First-principles data

Crystal & Space group & Theory & Volume [Å³/atom] \\
\hline
Ga2Si2S5O & Cm & HSE06 & 18.2 \\